Calculated properties

Compound; Symmetry; Functional; Result
Zn11AlSn; C2/m; r2SCAN meta-GGA; maximum ρλ over the transport axes 13.5 ×10⁻¹⁶ Ω m²
monoclinic SrRuSn₂; P2₁/m, #11; r2SCAN meta-GGA; maximum ρλ over the transport axes 31.4 ×10⁻¹⁶ Ω m²
orthorhombic Mg₃Pd₂Ga₉; Immm, #71; r2SCAN meta-GGA; maximum ρλ over the transport axes 21.2 ×10⁻¹⁶ Ω m²
Sc2NiGeSi; C2/m; r2SCAN meta-GGA; "maximum ρλ over the transport axes 29.7 ×10⁻¹⁶ Ω m²; current spin polarization 12 %"
rhombohedral Y₂Ag₁₅Zn₂; R3̄m, #166; r2SCAN meta-GGA; maximum ρλ over the transport axes 15.4 ×10⁻¹⁶ Ω m²
monoclinic Ca₄PtBi; C2/c, #15; r2SCAN meta-GGA; maximum ρλ over the transport axes 42.0 ×10⁻¹⁶ Ω m²
tetragonal ordered Ba₀.₂Sr₀.₈FeO₃; P4/mmm, #123; r²SCAN+U; "maximum ρλ over the transport axes 44.3 ×10⁻¹⁶ Ω m²; current spin polarization 100 %"
NiPo2; P-3m1; r²SCAN+rVV10; maximum ρλ over the transport axes 14.8 ×10⁻¹⁶ Ω m²
orthorhombic LaCo₂GaC; Cmcm, #63; r2SCAN meta-GGA; maximum ρλ over the transport axes 30.9 ×10⁻¹⁶ Ω m²
tetragonal Rb₄RhAsCl₁₂; P4/mmm, #123; r²SCAN+rVV10; "maximum ρλ over the transport axes 416 ×10⁻¹⁶ Ω m²; current spin polarization -38 %"
hexagonal ordered Mg₂.₅Zn₀.₅In; P6₃/mmc, #194; r2SCAN meta-GGA; maximum ρλ over the transport axes 29.3 ×10⁻¹⁶ Ω m²
monoclinic Sr₆Ag₂S; P2₁/c, #14; r2SCAN meta-GGA; maximum ρλ over the transport axes 41.1 ×10⁻¹⁶ Ω m²
tetragonal Ca₂YSn₉; P4/mmm, #123; r2SCAN meta-GGA; maximum ρλ over the transport axes 15.4 ×10⁻¹⁶ Ω m²
La2GeSi3; Fmmm; r2SCAN meta-GGA; maximum ρλ over the transport axes 20.9 ×10⁻¹⁶ Ω m²
Hf3CuBi; C2/m; r2SCAN meta-GGA; maximum ρλ over the transport axes 40.8 ×10⁻¹⁶ Ω m²
AuGeBi; C2; r²SCAN+rVV10; maximum ρλ over the transport axes 291 ×10⁻¹⁶ Ω m²